According to PBEsol on HSE06 geometries, Mo at an interstitial site in GaN (charge +2, spin 1, about Cs symmetry, nucleus: Ga with 4 N at 1.83 to 2.06 Å and 1 Mo at 2.43 Å, 2.43 Å from the atom with the most spin, mean of 2 alike) (remark: the isotropic part lacks core polarization) has an A_iso(⁶⁹Ga) of -8.49 MHz and an anisotropic part (A∥ − a_iso)/2 of the ⁶⁹Ga hyperfine interaction of 4.62 MHz.

According to PBEsol on HSE06 geometries, a Ti–H defect pair (Ti_Ga–Hᵢ) in monoclinic Ga₂O₃ (charge +1, spin 1/2, on the Ga site with 6 O at a mean 2.00 Å, about C1 symmetry, nucleus: Ga with 6 O at 1.92 to 2.13 Å, 3.19 Å from the atom with the most spin) (remark: the isotropic part lacks core polarization) has an A_iso(⁶⁹Ga) of 172 MHz and an anisotropic part (A∥ − a_iso)/2 of the ⁶⁹Ga hyperfine interaction of 0.91 MHz.